When the reaction In(CH3)2* → InCH3* + CH3* (decomposition of an adsorbed fragment; the group's CH3 moves to a surface Al atom that is three or more bonds from its site, and its In atom bonds to a surface N atom that is two bonds from its site) at two bonded surface atoms (Al-H and N-In(CH3)2) on otherwise pristine AlN(10-10) surface (simulation cell of area 1.23 nm²) is calculated with r2SCAN+rVV10 (remark: its k-points omit Γ, so the gap may be too wide), the highest occupied orbital energy E_HOMO of the unreacted slab (vacuum level at zero) is -5.80 eV and the slab LUMO energy relative to vacuum before the reaction step is -2.47 eV.
We ran r2SCAN+rVV10 on the reaction O-AlMeCl* + NH2 → O-AlCl(CH2)* + NH3 (hydrogen abstraction by a radical; following O-H* + AlMe2Cl → O-AlMeCl* + CH4; the grafted Al is bonded to one O and one OH of the surface) on SiO2(101) (α-cristobalite, 4.9 single silanols/nm²) (simulation cell of area 1.63 nm²) and found that its highest occupied orbital energy E_HOMO of the unreacted slab (vacuum level at zero) is -7.32 eV, its slab LUMO energy relative to vacuum before the reaction step is -1.82 eV and its μz(TS) − μz(initial surface) per cell with z pointing out of the surface is 0.11 e Å.
When the reaction PH2C(CH3)3(g) → PHC(CH3)3* + H* (dissociative adsorption; PHC(CH3)3 goes to the Ga atom and H to the P atom) at the two atoms of one dimer (bare Ga and bare P) on clean GaP(001)-2×4 with mixed dimers (2.36 nm² cell) is calculated with r2SCAN+rVV10 (remark: its k-points omit Γ, so the gap may be too wide), the highest occupied orbital energy E_HOMO of the unreacted slab (vacuum level at zero) is -4.89 eV and the slab LUMO energy relative to vacuum before the reaction step is -3.41 eV.
When the etch step (*Ge)(*GeH)2GeF + HF(g) + H2O(g) → (*GeH)2GeF2 + *GeH + H2O(g) (HF breaking the Ge-Ge back bond, with H2O as the proton's relay) on Ge(110), with one H on each top Ge atom (1.36 nm² cell) is calculated with r2SCAN+rVV10 (remark: its k-points omit Γ, so the gap may be too wide), the slab valence band maximum (VBM) including surface states, relative to vacuum, before reaction is -5.18 eV, the lowest unoccupied level of the slab relative to the vacuum level before reaction is -3.05 eV, the slab HOMO energy vs. vacuum after reaction, with any gas-phase product removed is -5.57 eV and the bottom of the slab's unoccupied states relative to vacuum at the end of the step, with any evolved gas removed is -3.42 eV.
When the etch step (*N)3Si(OH) + H2O(g) + H2O(g) → (*N)2Si(OH)2 + *NH + H2O(g) (H2O breaking the Si-N back bond, with a second H2O as the proton's relay) on Si3N4 (amorphous, surface NH2: 4.3 nm⁻², surface NH: 4.3 nm⁻²) (Si site, starting coordination 1 O (1.65 Å) + 3 N (1.73, 1.78, 1.79 Å), rupture of the 1.78 Å bond, lateral cell area 1.16 nm²) is calculated with r2SCAN+rVV10 (remark: one patch of a glass that a learned potential made; one site of one small amorphous model; the surface is metastable, as it has a lower form), the slab valence band maximum (VBM) including surface states, relative to vacuum, before reaction is -4.58 eV, the lowest unoccupied level of the slab relative to the vacuum level before reaction is -0.79 eV, the change in the slab's outward dipole per simulation cell on going from the unreacted surface to the saddle point is -0.11 e Å and the transition-state Hirshfeld charge of the reacting nitrogen atom is -0.30 e.